Calculated properties

Compound; Symmetry; System; Theory; Workfunction [eV]
Y3CoTe; P21/m; (110) surface, 6.9 Å film; DFT (PBEsol); 3.20